Calculations on Lu-substituted polar orthorhombic ZrO2 with Lu on 6.25% of cation sites and 1.56% of the O sites vacant to compensate it ((111)-oriented film at +2% epitaxial strain, biaxial, one Zr30Lu2O63 special quasirandom structure, uniform switching through the Pbcm phase, oxygen ions passing through the cation planes) with r2SCAN (remark: the same calculation in r2SCAN+rVV10 missed its lab check; real films switch at far lower fields) yield an intrinsic coercive field from the path's steepest slope (forward) of 17.2 MV/cm and an intrinsic coercive field from the path's steepest slope (backward) of 16.1 MV/cm.
With PBEsol, we obtain for wurtzite AlN with Mg on 12.5% of the cation sites and Hf on 12.5% of the cation sites, with the dopants filling whole columns along c (stress-free, Al36Mg6Hf6N48 cell, uniform polarization reversal through the layered hexagonal structure) (remark: the same calculation in r2SCAN+rVV10 missed its lab check; real films switch at far lower fields) an intrinsic coercive field from the path's steepest slope (forward) of 17.7 MV/cm and an intrinsic coercive field from the path's steepest slope (backward) of 17.0 MV/cm.
With r2SCAN+rVV10, we obtain for polar Pca2₁ ZrO2 with cation-site fractions of 6.25% Ba and 12.5% Nb (zero stress, one Zr26Nb4Ba2O64 SQS supercell, coherent switching, oxygen moving across the cation planes, Pbcm pathway) (remark: this method missed its lab check; real films switch at far lower fields) an intrinsic coercive field from the path's steepest slope (forward) of 11.1 MV/cm and an intrinsic coercive field from the path's steepest slope (backward) of 13.5 MV/cm.
Calculations on Ga-substituted polar orthorhombic ZrO2 with Ga on 6.25% of cation sites and 1.56% of the O sites vacant to compensate it ((001)-oriented film at +3% epitaxial strain, biaxial, one Zr30Ga2O63 special quasirandom structure, uniform switching through the Pbcm phase, oxygen ions passing through the cation planes) with r2SCAN+rVV10 (remark: this method missed its lab check; the polar phase is strongly distorted; real films switch at far lower fields) yield an intrinsic coercive field from the path's steepest slope (forward) of 16.6 MV/cm and an intrinsic coercive field from the path's steepest slope (backward) of 15.1 MV/cm.